Calculated properties

Calculations on gallium-site platinum in gallium arsenide (net charge -1 e) with r2SCAN (remark: rough, as its electronic state depends on the k-points; sensitive to a small gap between the defect's levels) yield a harmonic platinum–arsenic stretch constant for the 3 closest arsenic atoms of 7.2 eV/Å² and a bond-stretching force constant k between Pt and its 4th closest As atom of 6.5 eV/Å².